Ge₆H₂₂N₂O₆P₂ (P2₁/c) by r²SCAN+D3(BJ) => mean distance from the Ge site to its 2 nearest neighbours 1.522 Å